First-principles data

We ran r²SCAN+rVV10 shifted to the HSE06 gap on Cd2Cl8Pd (C2/m, No. 12) and found that its refractive index at 589 nm in a direction 26° from the a axis is 2.34, its refractive index nb at 589 nm is 2.82 and its n(589 nm) at 29° from c is 3.38.
We ran DFT-r2SCAN on GaO4Ta (C2/m, No. 12) and found that its Pugh's ratio B/G is 3.19, its vl is 6.19 km s⁻¹, its shear-wave speed cs is 2.91 km s⁻¹, its mean acoustic wave velocity is 3.27 km s⁻¹, its θD is 420 K and its minimum lattice thermal conductivity is 1.2 W m-1 K-1.